DFT results

The V_La-H_i complex in hexagonal lanthanum oxide was studied in DFT-HSE06, where its transition level ε(2-/4-) measured from the VBM equals 4.11 eV and its transition level ε(2-/4-) measured down from the CBM equals 1.19 eV. Within DFT-r2SCAN, a (100) slab of tetragonal AlHO4Sr3 (I4/mcm) (Sr termination above 2 O) (remark: The ionisation energy lies outside the usual range, so it may be wrong; The electron affinity lies outside the usual range, so it may be wrong) is found to have an outward relaxation of surface Sr atoms relative to the slab center of -0.22 Å. Within DFT-r2SCAN, hexagonal Nb3NiS6 (P6322) is found to have a closest Ni–S contact distance of 2.40 Å and a closest Nb–S contact distance of 2.47 Å. Within r2SCAN with HSE06 band edges, Si on C's site in Mg2C3 (Pnnm) (site 4g at 0.21 0.88 0) is found to have a transition level ε(+/0) measured from the VBM of 0.60 eV and a donor ionization energy (+/0) of 1.83 eV. Al_Zr in rhombohedral As6O24SrZr4 (R-3) (site 6c at 0 0 0.15, in the growth that favours it most) was studied in r2SCAN with HSE06 band edges (remark: further charges may be stable), where its defect formation energy at the valence band maximum (q = +1) equals 2.04 eV, its defect formation energy at the valence band maximum (q = 0) equals 1.98 eV and its defect formation energy at the valence band maximum (q = -1) equals 3.77 eV. F_O in orthorhombic AlGaO4Zn (Imma) (site 8h at 0 0.03 0.24, in the growth that favours it most) was studied in r2SCAN with HSE06 band edges, where its defect formation energy at the valence band maximum (q = +1) equals -2.78 eV and its defect formation energy at the valence band maximum (q = 0) equals 2.27 eV. Ho on Cd's site in Cd4TeSe3 (R3m) (site 3a at 0 0 0.49) was studied in r2SCAN+rVV10 with HSE06 band edges (remark: 4f levels left out), where its transition level ε(+/0) measured from the VBM equals 0.90 eV and its donor ionization energy (+/0) equals 0.02 eV. A (010) slab of monoclinic BaO17Sc4Si5 (P21/m) (half a layer of O termination above ScO, from the bulk band edges) was studied in DFT-HSE06, where its valence band maximum below the vacuum level equals 8.75 eV.